DFT results

formula, symmetry, case, method, remark, result, experiment
K2NaBi, No. 194, "-3% biaxial strain in the (0001) plane, other dimensions held", HSE06, -, computed band gap 0.45 eV, -
ordered Ge0.4Sn0.6, No. 160, -, r²SCAN, without LO-TO splitting, top optical phonon 228 cm-1, -
SnHgSe2, No. 160, -, PBEsol, -, bulk modulus 59 GPa, -
OsGaAl, No. 107, -, r²SCAN, without LO-TO splitting, top optical phonon 386 cm-1, -
Bi2S3, R-3c, -, PBEsol, -, density 6.282 g/cm³; mean distance to the nearest neighbour 2.786 Å; lattice constant a 7.123 Å; lattice constant c 18.56 Å; mean distance from the S site to its 8 nearest neighbours 3.238 Å, "Bi2S3 (bismuthinite, Pnma): density 6.78 g/cm³ (natural mineral)"
PdPb2, No. 140, on the lattice of PdIn2, PBEsol, -, lowest optical phonon at the zone centre (negative if imaginary) 69.91 cm⁻¹, -
ScAgCuIn, No. 216, -, AM05, -, volume 17.3 Å³/atom, -
ZnCd2Se3, No. 156, -, PBEsol, -, energy of formation -0.58 eV/atom, -
TaO, No. 225, -, LDA, -, density of states within about 0.4 eV of the Fermi level 0.668 states/eV per atom, -
Rb3K3Te2SSe3, No. 146, -, PET-OMat-S (machine-learned potential), -, energy of formation -0.90 eV/atom, -
ScIn3Ga2N6, No. 156, -, r²SCAN, -, hole mass (harmonic mean over directions) 0.565 m_e, -
Ti2SSeTe2, No. 156, -, rVV10, -, lowest optical phonon at the zone centre (negative if imaginary) 22.34 cm⁻¹, -
BeZnSi2As4, I-42m, -, PBEsol, -, elastic constant C13 55.04 GPa; elastic constant C33 127.8 GPa; elastic constant C44 63.12 GPa; Poisson's ratio (Hill average) 0.235; longitudinal speed of sound in a polycrystal 5.734 km/s; transverse speed of sound in a polycrystal 3.375 km/s, -
CuAg3O2, No. 12, -, HSE06, doubtful: the cell and its end members may not have kept one structure, energy of mixing from Cu2O and Ag2O in the Cmcm structure -34.21 meV/atom, -
CaAu2AgZn2, No. 164, -1% biaxial strain in the (0001) plane, r²SCAN+SOC, -, volume 18.9 Å³/atom, -
Ti4RhPd, No. 123, -, r²SCAN, -, computed band gap 0.00 eV, -
YMgPd6, No. 123, -, r²SCAN, -, phonon-limited resistivity at 300 K 18.4 μΩ cm, -
InGa2Sb3, I-4m2, -, optB88-vdW, doubtful: it includes the strain energy of another functional's geometry, energy of formation -0.12 eV/atom, -
stannite Cu2HgSiTe4, I-42m, -, PBEsol, -, volume 27.3 Å³/atom, -
Ca2CuO2Cl, R-3m, -, PET-OMAD-S+D3(BJ) (machine-learned potential), without LO-TO splitting, top optical phonon 657 cm-1, -
γ-TiAl, -, -, PBEsol, without LO-TO splitting, top optical phonon 312 cm-1, -
Fe3Al2Sn, P-3m1, -, PBEsol, -, volume 12.5 Å³/atom, -
MgGeZn2S4, No. 25, -, MACE-MPA-0 (machine-learned potential), -, elastic Debye temperature 235.7 K, -
Sr2TiNbO6, No. 87, +3% uniaxial strain along [110], r²SCAN, -, "density of states within about 0.2 eV of the Fermi level 0.224 states/eV per atom; energy relative to the unstrained cell 9.287 meV/atom; uniaxial stress, positive in tension 7.652 GPa", -
CuAgZn2, No. 225, on the lattice of PdAgZn2, r²SCAN, -, mean distance to the nearest neighbour 2.671 Å; mean distance from the Cu site to its 8 nearest neighbours 2.671 Å, -
ZrTaMo2Ge2, P4mm, -, HSE06, -, density of states within about 0.2 eV of the Fermi level 0.524 states/eV per atom, -
TiAu4, No. 87, -, r²SCAN+SOC, -, density of states within about 0.2 eV of the Fermi level 0.624 states/eV per atom, -
SrPb5Te6, No. 12, -, r²SCAN0, -, computed smallest direct gap 2.362 eV, -
RhIr2Mg3, No. 123, on the lattice of RhNi2Mg3, HSE06, -, computed band gap 0.00 eV, -
Sr4BiAs, Cmcm, -, r²SCAN, -, density 4.824 g/cm³; mean distance to the nearest neighbour 3.294 Å; lattice constant a 7.058 Å; lattice constant b 17.45 Å; lattice constant c 7.091 Å; mean distance from the Bi site to its 9 nearest neighbours 3.515 Å, -
VIr3, Pm-3m, -, PBEsol+DMFT, -, largest lasting moment of a d shell in the paramagnet 0.167 μB; largest instantaneous moment of a d shell 1.816 μB; mass enhancement of the quasiparticles 1.092, -
Mg3Cu3S4Te2, No. 156, -, LDA, -, density of states within about 0.4 eV of the Fermi level 0.583 states/eV per atom, -